Calculated properties

Within DFT (PBEsol), orthorhombic perovskite MgGeO3 is found to have a shear modulus (Hill average) of 117.0 GPa, a Young's modulus (Hill average) of 293.8 GPa, a Poisson's ratio (Hill average) of 0.256, a longitudinal speed of sound in a polycrystal of 8.282 km/s and a transverse speed of sound in a polycrystal of 4.742 km/s. Experimentally, MgGeO3 (ilmenite structure, R-3) has a longitudinal speed of sound of 7.97 km/s (polycrystal) and a transverse speed of sound of 4.21 km/s (polycrystal).

AlYZn2 in Fm-3m was studied in r2SCAN meta-GGA (remark: doubtful: differences from other cells or methods may come from unequal k-meshes, smearings or other settings), where its shear modulus (Hill average) equals 22.07 GPa, its Young's modulus (Hill average) equals 60.65 GPa, its elastic constant C11 equals 113.0 GPa, its elastic constant C12 equals 63.77 GPa and its elastic constant C44 equals 20.52 GPa.

Within DFT (PBEsol), LiZnInSe3 in Cm is found to have a shear modulus (Hill average) of 16.85 GPa, a Young's modulus (Hill average) of 44.45 GPa, a Poisson's ratio (Hill average) of 0.319, a longitudinal speed of sound in a polycrystal of 3.644 km/s and a transverse speed of sound in a polycrystal of 1.879 km/s.

Within DFT (PBEsol), PbO in Fm-3m (on the lattice of BaO) is found to have a shear modulus (Hill average) of 21.33 GPa, a Young's modulus (Hill average) of 53.63 GPa, an elastic constant C11 of 50.73 GPa, an elastic constant C12 of 29.89 GPa, an elastic constant C44 of 34.32 GPa and a Poisson's ratio (Hill average) of 0.257.